Computed values

Calculations on the reaction WCp2* + O* → W(Cp)* + cyclo[CH(O)CHCHCHCH]* on W(110) with rev-vdW-DF2 (remark: the saddle is only one stage's, and another may be higher; DFT didn't follow the whole path) yield a W-C distance in the transition state (breaking bond) of 2.31 Å, a C-O distance in the transition state (forming bond) of 1.65 Å, a magnitude of the transition state's imaginary frequency (rigid slab) of 209 cm-1, a net Bader charge on the adsorbate in the transition state of -1.69 e and a zero-point correction to the forward barrier of 0.06 eV.